Calculated properties

| compound | space group | case | functional | remark | result |
|---|---|---|---|---|---|
| SiGe (space group F-43m) doped with 3.7×10²⁰ cm⁻³ Sb occupying 1.56% of the Si sublattice | - | ordered alloy, neutral dopants in a periodic supercell, undoped r2SCAN lattice parameters, without SOC | HSE06 on r2SCAN geometries | not checked against measurements | number of free electrons per dopant 1; calculated band gap of the undoped host 1.092 eV |
| 4H-silicon carbide | - | vacancy-assisted diffusion of substitutional boron on silicon sites, path: the lowest for long-range travel within one plane, charge -2 | r2SCAN | the pair may not be bound; not checked against measurements | migration barrier 3.46 eV |
| B-niobium pentoxide | C2/c | interstitial phosphorus | r2SCAN | the spin is unsure; a lower state may be missing; this charge state isn't settled | local moment on the P atom (charge +4, in its PAW sphere) 0.02 μB |
| amorphous SiO2 with 4.1 OH groups/nm² | - | C atom (in a molecule with no bond to the surface; bonded to 3 H and O; one of 3 alike) of intact adsorbed Si(nPr)(OMe)3, adsorbed at an areal density of 0.69/nm² | HSE06 ΔSCF on r2SCAN+rVV10 geometries | its lab check passed, but had no case like this; one small patch, and a learned potential made the glass; the surface is metastable, as it has a lower form | core-level C 1s binding energy (from the vacuum level of the adsorbate-free surface, calibrated to one measured line) 292.15 eV |
| W_5/ML-MoSe2 (ML = monolayer) | - | lowest total energy among the structures sampled, no cluster-surface reaction | PBEsol | the same calculation in r2SCAN+rVV10 missed its lab check | energy per atom relative to the bulk metal 3.60 eV; binding energy per atom against free atoms (positive if bound) 5.55 eV |
| (10-10) face of AlN with one F adsorbed on each topmost Al site and one H on each topmost N site | - | etch step *AlF + *NH + HF(g) + HF(g) → *AlF-F + *NH-H + HF(g) (HF splitting its H-F bond over AlF and NH, with a second HF as the proton's relay), supercell cross-section 0.93 nm² | rev-vdW-DF2//r2SCAN+rVV10 | not checked against measurements; a better way to the gas may need less | overall barrier (largest rise from any state to a later one, desorption included) 2.19 eV |
| Pt cluster with 4 atoms on Ir(111) | - | lowest-energy flat-lying configuration | r2SCAN+rVV10 | - | shortest Pt-Pt distance within the cluster 2.59 Å; shortest distance to a surface Ir atom 2.55 Å; net Bader charge on the cluster -0.53 e; net Hirshfeld spin moment on the cluster 0.0 μB; adhesion energy against the free cluster frozen in this shape (positive if bound) 12.90 eV |
| gas-phase reaction CoCp(cod) + H2 → CoH(cod) + CpH | - | cod: 1,5-cyclooctadiene | ωB97M-V//PBE0-D3(BJ) | not checked against measurements; spin-contaminated; the products need a change of spin; oxidative addition wasn't searched | activation enthalpy at 298 K (one step, from separated reactants) 232.9 kJ/mol; Gibbs energy of activation at 298 K and 1 bar (one step, from separated reactants) 264 kJ/mol; Gibbs energy of activation at 500 K and 1 bar (one step, from separated reactants) 287 kJ/mol; Gibbs energy of activation at 700 K and 1 bar (one step, from separated reactants) 310 kJ/mol |
| ordinary oxygen site in the vicinity of the interface of amorphous HfO2 on amorphous InGaZn4O7 | - | 6.7 Å into the amorphous InGaZn4O7 from interface 1, total charge +1, reaction: O-H → H on another O, sought towards the channel's middle | HSE06 | one path at one site in one model; the start is hardly a minimum; not checked against measurements | forward barrier 0.02 eV; reaction energy (final less initial state) -0.21 eV |
| the reaction cyclo[CH2CH2CH2CHCH]* → cyclo[CH2CH2CHCHCH]* + H* on Ni/Si-terminated NiSi(111) | - | - | harmonic transition-state theory on optB88-vdW//rev-vdW-DF2 | the same calculation in rev-vdW-DF2 missed its lab check on barriers | log10 of the forward rate constant in s⁻¹ (200 °C) 2.3; log10 of the forward rate constant in s⁻¹ (300 °C) 4.3; log10 of the forward rate constant in s⁻¹ (400 °C) 5.7; log10 of the backward rate constant in s⁻¹ (300 °C, per site at unit coverages) -1.3; log10 of the reaction probability per collision from the gas (300 °C) 0.0 |
| otherwise H-terminated Si(110) | - | reaction SiH2Cl* → SiH* + HCl(g) (elimination from an adsorbed fragment; the group's Cl leaves with one of its own H atoms) at two bonded surface atoms (Ge-SiH2Cl and Ge-H), periodic surface cell, 1.25 nm² | transition-state theory on RPBE//r2SCAN+rVV10 | not checked against measurements; the products lie above the transition state | log10 of the rate constant of crossing the barrier in s⁻¹ (400 °C) -4.5; log10 of the rate constant of crossing the barrier in s⁻¹ (600 °C) -0.4; log10 of the rate constant of crossing the barrier in s⁻¹ (800 °C) 2.3; log10 of the rate constant of crossing the barrier in s⁻¹ (1000 °C) 4.1 |
| bare Si0.75Ge0.25(001)-2×1 surface, epitaxially strained to silicon (−1.0%) | - | reaction PH3(g) → PH2* + H* (dissociative adsorption; PH2 goes to the Si atom and H to the Ge atom) at the two atoms of one dimer (bare Si and bare Ge), periodic surface cell, 2.36 nm² | transition-state theory on HSE06-D3(BJ)//r2SCAN+rVV10 | r2SCAN+rVV10 missed its lab check on barriers; one random arrangement of the alloy | log10 of the rate of crossing the barrier in s⁻¹ (from the gas at 1 Torr, per free site, 600 °C) 4.4; log10 of the rate of crossing the barrier in s⁻¹ (from the gas at 1 Torr, per free site, 800 °C) 4.1; log10 of the rate of crossing the barrier in s⁻¹ (from the gas at 1 Torr, per free site, 1000 °C) 3.9; log10 of the rate constant of crossing the barrier in s⁻¹ (from the adsorbed state, 400 °C) 5.6; log10 of the rate constant of crossing the barrier in s⁻¹ (from the adsorbed state, 600 °C) 7.2; log10 of the rate constant of crossing the barrier in s⁻¹ (from the adsorbed state, 800 °C) 8.2 |